DFT results

the gas-phase dissociative ionization e⁻ + InMe(OH2) → In(OH2)⁺ + CH3 + 2 e⁻ by ωB97M-V//ωB97X-D3(BJ) (remark: not checked against measurements) => thermochemical threshold at 0 K 7.36 eV
O atom elimination from COF2 upon gas-phase electron capture to leave the CF2⁻ anion by B2GP-PLYP-D3(BJ)//ωB97X-D3(BJ) (remark: not checked against measurements) => thermochemical threshold at 0 K 6.53 eV
the gas-phase dissociative ionization e⁻ + WH → W + H⁺ + 2 e⁻ by B2GP-PLYP-D3(BJ)//ωB97X-D3(BJ) (remark: not checked against measurements; a ground state's spin is unsure) => thermochemical threshold at 0 K 16.43 eV
gas-phase dissociative electron attachment e⁻ + n-C3F7 → CF3CF2CF + F⁻, parent molecule: heptafluoropropyl radical by PBE0-D3(BJ)//ωB97X-D3(BJ) (remark: not checked against measurements) => thermochemical threshold at 0 K 1.80 eV